Within optB88-vdW//rev-vdW-DF2, the reaction Ru(dmbd)(CO)3* → Ru(CH3C(CH2)C(CH2)CH2)(CO)3* + H* on Ru(10-15) (dmbd: 2,3-dimethylbutadiene) (remark: the same calculation in rev-vdW-DF2 missed its lab check; it probably has a faster way to split; only an estimate, as no saddle converged) is found to have a transition-state energy relative to the adsorbed reactant of 0.60 eV and an energy of the activated complex relative to the reactant in the gas phase of -3.24 eV.